First-principles data

Compound  Space group  Case  Theory  Cell volume per atom [Å^3/atom]
ordered Mg0.25Cd0.25Zn0.5S  P3m1  P3m1 order with 10% unlike pairs  PET-OMat-S (machine-learned potential)  22.4